Computed values

Within MS1, FrKScAgCl6 [F-43m] is found to have a mean electron mass of 0.59 m_e.
Within vdW-DF3-opt1, a sheet of Ca2PbI6 [P-31m] (1 layer) is found to have a mean electron mass of 0.77 m_e.
KTcO3 [P2_1/m] was studied in DFT (r2SCAN), where its mean electron mass equals 2.03 m_e.
Within DFT (r2SCAN), Al3BP3As [Pmm2] is found to have a mean electron mass of 0.40 m_e.
Pb2Ca2SbBiS [I4mm] was studied in TASK, where its mean electron mass equals 0.41 m_e.
Within DFT (PBEsol), Ca2CuAgTe2F2 [P-4m2] is found to have a mean electron mass of 0.22 m_e.
Within DFT (r2SCAN), ZnAg2SiS4 [Fmm2] is found to have a mean electron mass of 0.23 m_e.
LaPbSbO6 [P312] was studied in r2SCAN+rVV10, where its mean electron mass equals 0.49 m_e.
Within DFT (LDA), Mn3Al3Si2Ge [Fmm2] (remark: doubtful) is found to have a mean electron mass of 0.98 m_e.
Within DFT (r2SCAN), InGaAl3P5 [R3m] is found to have a mean electron mass of 0.36 m_e.
Within DFT (r2SCAN), CsSrBi [P4/nmm] is found to have a mean electron mass of 0.19 m_e.
Within HISS, ordered Sc0.5In0.5N [Pmc2_1] is found to have a mean electron mass of 0.34 m_e.
NaMg2AlSe4 [I-42m] was studied in hybrid DFT (HSE06), where its mean electron mass equals 0.22 m_e.
Within DFT (PBEsol), TlLaInCuCl6 [R3] is found to have a mean electron mass of 0.78 m_e.
Within HSE06+D3, CaZnAsCl [R-3m] is found to have a mean electron mass of 0.17 m_e.
Within DFT (PBEsol), RbAg2Cl3 [Immm] is found to have a mean electron mass of 0.34 m_e.